DFT results

r2SCAN gives orthorhombic BaUS₃ (space group Pnma) a heat of formation of -2.13 eV per atom.

r2SCAN gives trigonal BaSrSiO₄ (space group P3̄m1) a heat of formation of -3.20 eV per atom.